Simulation summary

At the DFT-r2SCAN level, trigonal In2Hf4N3 (space group P-3m1, No. 164) shows a density of 11.88 g/cm³, an energy above competing phases of 62 meV/atom, a cohesive energy of 6.27 eV/atom and a states at Fermi level of 0.35 per eV per atom.

According to DFT-r2SCAN, a neutral copper vacancy in monoclinic AgCu3Mo2Te8 (space group C2, No. 5) (Cu-rich) has a formation energy of 1.10 eV.

According to DFT-HSE06, orthorhombic CaZn2WN4 (space group Pbca, No. 61) has a theoretical least direct gap of 3.60 eV and a theoretical band gap with spin-orbit coupling of 3.59 eV.

According to DFT-r2SCAN, triclinic PbSnO2F4 (space group P-1, No. 2) has a net magnetic moment of 0.00 μB/atom.

According to DFT-r2SCAN, orthorhombic BaMn2AsN (space group Cmcm, No. 63) has a formation energy of -0.80 eV/atom.

According to DFT-HSE06, orthorhombic Cd4Se3S (space group Pmn2_1, No. 31) has a theoretical band gap of 1.68 eV.

According to DFT-r2SCAN, the (001) surface of CsSc3Os2Sn (space group I4/mmm) has a work function of 1.07 eV.

At the DFT-HSE06 level, orthorhombic Rb2VSe3 (space group Cmcm, No. 63) shows a theoretical least direct gap of 1.36 eV and a theoretical band gap with spin-orbit coupling of 1.36 eV.

According to DFT-r2SCAN, rhombohedral Zr6Cu3P8 (space group R-3m, No. 166) has a formation energy of -1.14 eV/atom.

At the DFT-r2SCAN level, a neutral Sc vacancy in Sc4TcPt11 (space group I4/mmm) (Sc-rich) shows a formation energy of 4.90 eV.

At the DFT-r2SCAN level, triclinic RbAgIn2Zr2F16 (space group P-1, No. 2) shows a hole self-trapping energy of 1.24 eV and a depth of the self-trapped hole's level of 2.52 eV.

According to DFT-HSE06, tetragonal Ac3Si6N11 (space group P-42_1m, No. 113) has a theoretical band gap of 4.37 eV.

According to r²SCAN linear response, monoclinic Fe7Pd3 (space group C2/m, No. 12) (transition: Curie) has a mean-field Curie temperature by linear response of 2201 K, a Curie-Weiss temperature by linear response of 2008 K, a magnon bandwidth by linear response of 683 meV and a spin-wave stiffness by linear response of 361 meV Å².

At the r²SCAN+rVV10 level, cubic Nd3AsTe3 (space group I4_132, No. 214) shows a formation energy of -1.70 eV/atom.

At the r²SCAN, Reuss's bound at 300 K level, Ti3Au2C2 (space group R-3m) shows a Reuss bulk modulus at 300 K by r2SCAN of 166.4 GPa.

According to DFT-r2SCAN, monoclinic InZrF7 (space group P2_1/c, No. 14) has a density of 4.53 g/cm³, an energy above competing phases of 13 meV/atom and a cohesive energy of 5.07 eV/atom.

At the DFT-r2SCAN level, Ge5Te2S8 (space group P-4) shows a bulk modulus of 8 GPa.

At the DFT-r2SCAN level, hexagonal Hf3NbC4 (space group P6_3/mmc, No. 194) shows a bulk modulus of 261 GPa.

At the DFT-r2SCAN level, trigonal RbSc3Hf2N6 (space group P-3m1, No. 164) shows a formation energy of -1.86 eV/atom.

According to DFT-r2SCAN, L12 Fe3Ga has a formation energy of -0.13 eV/atom.

At the r²SCAN+rVV10 level, the (001) orthorhombic Ba2InN surface (space group Cmcm, No. 63) shows a work function of 2.42 eV.

At the r²SCAN+rVV10 level, Nb3SeS3 (space group P63/m) shows a net magnetic moment of 0.00 μB/atom.

According to DFT-r2SCAN, Ba2MgAl5Si2 (space group P-4m2) has a density of 3.54 g/cm³, an energy above competing phases of 14 meV/atom, a cohesive energy of 3.63 eV/atom and a states at Fermi level of 0.31 per eV per atom.

At the DFT-r2SCAN level, cubic Ca3B2N4 (space group Pm-3m, No. 221) shows a theoretical band gap of 2.57 eV.